DFT results

When ZnGa2SnN4 (Pmm2, #25) is calculated with optPBE-vdW, the ΔH_f is -0.24 eV atom⁻¹.
When Sn4Ge2SeTe5 (P3m1, #156) is calculated with PET-OMat-S (machine-learned potential), the elastic stiffness coefficient c44 is 15.88 GPa, the VRH Poisson's ratio is 0.313, the isotropic aggregate V_P is 2.677 km/s, the v_t (polycrystal) is 1.396 km/s and the θ_D^el is 148.3 K.
When Cu2In2B (Immm, #71) is calculated with DFT-PBEsol (remark: without LO-TO splitting), the highest Γ-point phonon frequency is 462 cm^-1.
When Ru2CoNi2 (C2/m, #12) is calculated with DFT-PBEsol, the net magnetization is 0.54 Bohr magnetons per atom.
We ran PET-MAD-S 1.6 (machine-learned potential) on Y2AgAl7 (P-4m2) (remark: without LO-TO splitting) and found that its highest Γ-point phonon frequency is 437 cm^-1.
When half-Heusler TiPtGe (F-43m, #216) (-1.6% isotropic strain within the (001) plane) is calculated with PET-OMat-S (machine-learned potential), the atomic volume is 17.7 Å³ per atom.
When BaMgAu2 (R-3m, #166) is calculated with DFT-HSE06, the atomic volume is 27.4 Å³ per atom.
When In4NSb3 (P3m1, #156) is calculated with DFT-PBEsol, the ΔH_f is 0.21 eV atom⁻¹.
We ran DFT (LDA) on CuGeSbTe (R3m, #160) (remark: without LO-TO splitting) and found that its highest Γ-point phonon frequency is 236 cm^-1.
We ran RPA@r2SCAN on Ni2AuAl (P4/mmm, #123) and found that its ΔH_f is -0.36 eV atom⁻¹.
We ran DFT-r2SCAN on Ca3Nb2O8 (C2/m) and found that its mass density is 3.701 g/cm³, its nearest-neighbor distance averaged over all atoms is 1.968 angstrom, its cell length a is 10.69 angstrom, its unit-cell parameter b is 6.763 angstrom, its unit-cell edge length c is 5.805 angstrom and its conventional unit-cell parameter β is 111.8 degrees. In the lab, Ca3Nb2O8 (phase not stated) shows a density of 4.23 g/cm³.
We ran DFT-PBEsol on AgCd2InS4 (I-42m, #121) ((001) in-plane biaxial strain of -4.5%, no out-of-plane cell relaxation) and found that its theoretical minimum direct band gap is 0.770 eV.